First-principles data

Within HSE06 + transition-state theory with r²SCAN prefactors, interstitial H in amorphous In-Sc oxide (In:Sc = 5:1) (mean over sites) (remark: a learned potential made the glass; not checked against measurements) is found to have a log10 of the lowest-barrier hop's rate per second (charge +1, the proton moves to another O, at 100 °C) of 5.5, a log10 of the lowest-barrier hop's rate per second (charge +1, the proton moves to another O, at 250 °C) of 7.6 and a log10 of the lowest-barrier hop's rate per second (charge +1, the proton moves to another O, at 400 °C) of 8.8. H_O (one H on an O site) in amorphous In-Sn-Zn oxide with In:Sn:Zn = 3:1:2 (avg. over sites) was studied in HISS + transition-state theory with r²SCAN prefactors (remark: a learned potential made the glass; not checked against measurements; only 6 of 12 sites gave a value; in r2SCAN it would probably ionise first at some sites), where its log10 of the lowest-barrier hop's rate per second (charge +1, H moves among the metals, at 100 °C) equals -5.6, its log10 of the lowest-barrier hop's rate per second (charge +1, H moves among the metals, at 250 °C) equals -0.2 and its log10 of the lowest-barrier hop's rate per second (charge +1, H moves among the metals, at 400 °C) equals 2.7. Within DD-PBE0 + transition-state theory with r²SCAN prefactors, interstitial F in amorphous In-Ga-Zn oxide (In:Ga:Zn = 5:1:6) (mean over sites) (remark: a learned potential made the glass; not checked against measurements; a lower hop is often missed; one hop doesn't show how mobile it is) is found to have a log10 of the lowest-barrier hop's rate per second (charge -1, F moves to another place, at 100 °C) of 0.6, a log10 of the lowest-barrier hop's rate per second (charge -1, F moves to another place, at 250 °C) of 4.1 and a log10 of the lowest-barrier hop's rate per second (charge -1, F moves to another place, at 400 °C) of 6.1. F at an interstitial site in amorphous In-Zn oxide (In:Zn = 2:1 at. ratio) (avg. over sites) was studied in HISS + transition-state theory with r²SCAN prefactors (remark: a learned potential made the glass; not checked against measurements; a lower hop is often missed; one hop doesn't show how mobile it is), where its log10 of the lowest-barrier hop's rate per second (charge -1, F moves to another place, at 100 °C) equals -1.4, its log10 of the lowest-barrier hop's rate per second (charge -1, F moves to another place, at 250 °C) equals 2.7 and its log10 of the lowest-barrier hop's rate per second (charge -1, F moves to another place, at 400 °C) equals 5.0. O at an interstitial site in amorphous In-Zn oxide (In:Zn = 1:3 at. ratio) (avg. over sites) was studied in DD-PBE0 + transition-state theory with r²SCAN prefactors (remark: a learned potential made the glass; not checked against measurements; it may sooner change its charge at some sites; a lower hop is often missed), where its log10 of the lowest-barrier hop's rate per second (charge -2, the spare oxide ion moves on, at 100 °C) equals 3.5, its log10 of the lowest-barrier hop's rate per second (charge -2, the spare oxide ion moves on, at 250 °C) equals 6.2 and its log10 of the lowest-barrier hop's rate per second (charge -2, the spare oxide ion moves on, at 400 °C) equals 7.7. H_O (one H on an O site) in amorphous In-W-Zn oxide with In:W:Zn = 3:1:2 (avg. over sites) was studied in HISS + transition-state theory with r²SCAN prefactors (remark: a learned potential made the glass; not checked against measurements), where its log10 of the lowest-barrier hop's rate per second (charge +1, from H on metal to a hydroxyl, at 100 °C) equals -2.9, its log10 of the lowest-barrier hop's rate per second (charge +1, from H on metal to a hydroxyl, at 250 °C) equals 1.6 and its log10 of the lowest-barrier hop's rate per second (charge +1, from H on metal to a hydroxyl, at 400 °C) equals 4.2. H_O in a-InSnO (In:Sn = 9:1) (avg. over sites) was studied in r²SCAN + transition-state theory (remark: a learned potential made the glass; not checked against measurements; in r2SCAN it would probably ionise first at most sites), where its log10 of the lowest-barrier hop's rate per second (charge +1, from H on metal to a hydroxyl, at 100 °C) equals -2.9, its log10 of the lowest-barrier hop's rate per second (charge +1, from H on metal to a hydroxyl, at 250 °C) equals 1.6 and its log10 of the lowest-barrier hop's rate per second (charge +1, from H on metal to a hydroxyl, at 400 °C) equals 4.2. interstitial hydrogen in amorphous indium gallium tin oxide (In:Ga:Sn = 1:1:1) (avg. over sites) was studied in HSE06 (relaxed in HSE06) + transition-state theory with r²SCAN prefactors (remark: a learned potential made the glass; not checked against measurements; in r2SCAN it would probably ionise first at some sites), where its log10 of the lowest-barrier hop's rate per second (charge -1, H moves among the metals, at 100 °C) equals 4.2, its log10 of the lowest-barrier hop's rate per second (charge -1, H moves among the metals, at 250 °C) equals 6.8 and its log10 of the lowest-barrier hop's rate per second (charge -1, H moves among the metals, at 400 °C) equals 8.3. Within HISS + transition-state theory with r²SCAN prefactors, F at an interstitial site in amorphous Ga-Zn oxide (Ga:Zn = 2:1 at. ratio) (avg. over sites) (remark: a learned potential made the glass; not checked against measurements; a lower hop is often missed; one hop doesn't show how mobile it is; leaves out hops that are too fast for the theory, which lowers the mean) is found to have a log10 of the lowest-barrier hop's rate per second (charge -1, F moves to another place, at 100 °C) of 1.7, a log10 of the lowest-barrier hop's rate per second (charge -1, F moves to another place, at 250 °C) of 4.8 and a log10 of the lowest-barrier hop's rate per second (charge -1, F moves to another place, at 400 °C) of 6.5. O at an interstitial site in amorphous Ga-Zn oxide (Ga:Zn = 1:5 at. ratio) (avg. over sites) was studied in DD-PBE0 + transition-state theory with r²SCAN prefactors (remark: a learned potential made the glass; not checked against measurements; it may sooner change its charge at most sites; a lower hop is often missed), where its log10 of the lowest-barrier hop's rate per second (charge 0, the O-O bond passes to another pair of O, at 100 °C) equals -8.1, its log10 of the lowest-barrier hop's rate per second (charge 0, the O-O bond passes to another pair of O, at 250 °C) equals -2.0 and its log10 of the lowest-barrier hop's rate per second (charge 0, the O-O bond passes to another pair of O, at 400 °C) equals 1.4. Within r²SCAN + transition-state theory, H_O in a-InYO (In:Y = 5:1) (avg. over sites) (remark: a learned potential made the glass; not checked against measurements; in r2SCAN it would probably ionise first at some sites) is found to have a log10 of the lowest-barrier hop's rate per second (charge +1, from H on metal to a hydroxyl, at 100 °C) of -1.5, a log10 of the lowest-barrier hop's rate per second (charge +1, from H on metal to a hydroxyl, at 250 °C) of 2.7 and a log10 of the lowest-barrier hop's rate per second (charge +1, from H on metal to a hydroxyl, at 400 °C) of 5.1. F interstitial in low-density amorphous InGaZnO4 (5.53 g/cm³) (avg. over sites) was studied in HSE06 (relaxed in HSE06) + transition-state theory with r²SCAN prefactors (remark: a learned potential made the glass; not checked against measurements; a lower hop is often missed; one hop doesn't show how mobile it is), where its log10 of the lowest-barrier hop's rate per second (charge -1, F moves to another place, at 100 °C) equals -2.1, its log10 of the lowest-barrier hop's rate per second (charge -1, F moves to another place, at 250 °C) equals 2.2 and its log10 of the lowest-barrier hop's rate per second (charge -1, F moves to another place, at 400 °C) equals 4.6. O vacancy in amorphous In–Sn–O with a cation ratio In:Sn of 1:1 (avg. over sites) was studied in HSE06 + transition-state theory with r²SCAN prefactors (remark: a learned potential made the glass; not checked against measurements), where its log10 of the lowest-barrier hop's rate per second (charge +2, the vacancy moves, at 100 °C) equals 4.4, its log10 of the lowest-barrier hop's rate per second (charge +2, the vacancy moves, at 250 °C) equals 6.9 and its log10 of the lowest-barrier hop's rate per second (charge +2, the vacancy moves, at 400 °C) equals 8.2.